Computed values

We ran PET-MAD-S 1.6 (machine-learned potential) on Ba2Ga3Al4Ge (#115) and found that its formation energy is -0.42 eV atom⁻¹.

We ran hybrid DFT (HSE06) on SiO2 (#182) (under uniaxial strain of -3% in the [1-100] direction) (remark: doubtful: the cells may differ in a second way, such as a distortion that only some of them made, so their differences needn't come from the stated change) and found that its average lateral strain is -0.683 %.

We ran DFT (r2SCAN) on Sc4RhCo2Cd (#166) and found that its formation energy is -0.46 eV atom⁻¹.

We ran DFT-LDA on In2Te5 (#36) (remark: doubtful: it includes the strain energy of another functional's geometry) and found that its formation energy is -0.18 eV atom⁻¹. Experiment gives In2Te5 (phase not stated) a formation enthalpy of -191.7 kJ/mol.

We ran DFT (r2SCAN) on AuIn2 (Pnma) and found that its unit-cell parameter a is 7.522 Å, its unit-cell parameter b is 4.174 Å, its c lattice constant is 8.617 Å, its calculated density is 10.47 g/cm³, its avg. NN distance r_NN is 2.823 Å and its min. Au–1NN distance is 2.750 Å. Experimentally, AuIn2 (Fm-3m) has a density of 10.3 g/cm³.

We ran DFT (r2SCAN) on HfTi4N5 (Immm) (+1% uniaxial strain along [010], other dimensions held) and found that its avg. NN distance r_NN is 2.132 Å, its min. Ti–1NN distance is 2.111 Å and its longest center-to-vertex distance in the Ti coordination polyhedron is 2.202 Å.

When RbKCdO2 (#107) is calculated with PBEsol+D3(BJ), the formation energy is -1.25 eV atom⁻¹.

When Cs2TiClBr5 (#107) is calculated with DFT (r2SCAN), the elastic tensor component C33 is 18.39 GPa, the elastic tensor component C44 is 8.25 GPa, the Hill-averaged Poisson ratio is 0.269, the isotropic aggregate V_P is 2.260 km/s, the transverse sound velocity v_t of the polycrystalline aggregate is 1.271 km/s and the Debye temperature Θ_D from the average sound velocity is 129.4 K.